At the DFT (r2SCAN) level, a dilute La solute in Ta2Mo2C3 in C2/m shows a heat of solution of La of 1.96 eV, a heat of solution of La at saturation of 2.87 eV and a change of volume by one atom of La of 10.9 Å³. According to DFT (r2SCAN), a dilute La solute in Hf2CoSi2 in C2/m has a heat of solution of La of 0.90 eV, a heat of solution of La at saturation of 2.08 eV and a change of volume by one atom of La of 14.0 Å³. According to DFT (r2SCAN), a dilute La dopant in yttrium hafnium nitride (YHfN2) in R-3m has a heat of solution of La of -0.74 eV, a heat of solution of La at saturation of 0.56 eV and a change of volume by one atom of La of 6.6 Å³. According to DFT (r2SCAN), a dilute La dopant in hafnium zirconium nitride (Hf4ZrN5) in I4/m has a heat of solution of La of -0.20 eV, a heat of solution of La at saturation of 1.45 eV and a change of volume by one atom of La of 11.0 Å³.